Y₄RuIr (C2/c, #15), Ta substitutional on Y (12-fold site), site fraction 1/16 by GGA-PBEsol → substitution energy 1.18 eV
NbWMoSe₆ (Cm, #8), Bi substitutional on Se (site 3 of 6), site fraction 1/18 by PET-OMat-S (machine-learned potential) (remark: doubtful: it includes the strain energy of another functional's geometry) → substitution energy 2.01 eV
Ti₅Sn₃ (P6₃/mcm, #193), Bi substitutional on Sn, site fraction 1/12 by r2SCAN+SOC (remark: doubtful: it includes the strain energy of another functional's geometry) → substitution energy 0.71 eV
Pd25Ge9 (P-3), Pt substituting for Pd (next to 3 Ge and 9 Pd), 1 in 25 by HSE (remark: doubtful: it includes the strain energy of another functional's geometry) → substitution energy 0.21 eV
GeBi₄Te₇ (P3̄m1, #164), Sb substitutional on Bi (site 2 of 2), site fraction 1/12 by OFR2 (remark: doubtful: it includes the strain energy of another functional's geometry) → substitution energy 0.31 eV
YAsO (Cm, #8), Cl substitutional on O, site fraction 1/10 by rev-vdW-DF2 (remark: doubtful: it includes the strain energy of another functional's geometry) → substitution energy 4.00 eV
sulphotsumoite (Bi₃Te₂S), Au substitutional on Bi (next to 3 S), site fraction 1/18 by SevenNet-l3i5 (machine-learned potential) (remark: doubtful: it includes the strain energy of another functional's geometry) → substitution energy 1.26 eV
Sc3SiC (Pm-3m), Ni substituting for Si, 1 in 7 by PET-OMat-S (machine-learned potential) → substitution energy 1.84 eV
Sc2ZnGa (P4/mmm), Sn substituting for Ga, 1 in 8 by r²SCAN → substitution energy 0.21 eV
CoTe (P4/nmm), Cl substituting for Te, 1 in 16 by rVV10 → substitution energy 0.17 eV
Sr₂HfTiO₆ (C2/m, #12), In substitutional on Ti, site fraction 1/4 by GGA-PBEsol → substitution energy 7.22 eV
Ga7BAs4Sb4 (Amm2), S substituting for As (site 1 of 3), 1 in 8 by HSE (remark: doubtful: it includes the strain energy of another functional's geometry) → substitution energy 0.65 eV
AgCu₂I₄ (I4̄, #82), Te substitutional on I, site fraction 1/20 by TM (remark: doubtful: it includes the strain energy of another functional's geometry) → substitution energy 1.12 eV
Sc₂Ir₃Ga (P3̄m1, #164), In substitutional on Ga, site fraction 1/6 by r²SCAN → substitution energy 0.56 eV
TaCr2 (Fd-3m), Zr substituting for Cr, 1 in 16 by HSE (remark: doubtful: it includes the strain energy of another functional's geometry) → substitution energy 0.65 eV
Ga₂S₂Te (I4₁md, #109), Sb substitutional on Te, site fraction 1/8 by DFT-LDA (remark: doubtful: it includes the strain energy of another functional's geometry) → substitution energy 1.29 eV
zincblende magnesium selenide, Nb substitutional on Mg, site fraction 1/27 by GGA-PBEsol → substitution energy 4.04 eV
La3Al2 (P4/mbm), Sr substituting for La (6-fold site), 1 in 18 by SCAN+rVV10 (remark: doubtful: it includes the strain energy of another functional's geometry) → substitution energy 0.55 eV
Mn₅NiS₈ (I4̄m2, #119), Fe substitutional on Mn (4-fold site), site fraction 1/10 by r²SCAN (remark: doubtful) → substitution energy 0.45 eV
Ta2CrFe (Fm-3m), Ni substituting for Fe, 1 in 8 by GGA-PBEsol → substitution energy 0.53 eV
Hg₂Zn₆S₅Se₃ (P3m1, #156), P substitutional on S (site 4 of 5), site fraction 1/15 by DFT-LDA (remark: doubtful: it includes the strain energy of another functional's geometry) → substitution energy 2.37 eV
Pd₃Se (Cmcm, #63), Br substitutional on Se, site fraction 1/8 by r²SCAN → substitution energy 1.22 eV
SrZn₅ (P6/mmm, #191), Zr substitutional on Sr, site fraction 1/6 by r²SCAN → substitution energy 0.49 eV
MoFe₂Al (Fm3̄m, #225), Pb substitutional on Mo, site fraction 1/8 by PET-OMat-S (machine-learned potential) (remark: not the ground state) → substitution energy 1.78 eV